First-principles data

S4Ti5 (I4/m, No. 87) by PET-OMat-S (machine-learned potential) → volume 16.6 Å³ per atom